First-principles data

Q: What does DFT-r2SCAN give for Ni2Ag3 in R-3m (on the lattice of Pt2Ag3)?
A: The magnetic moment is 0.34 μB/atom.

Task: estimate the TM result for tetragonal WFe2ScN in P4/mmm, tetragonal.
Answer: magnetic moment 0.00 μB/atom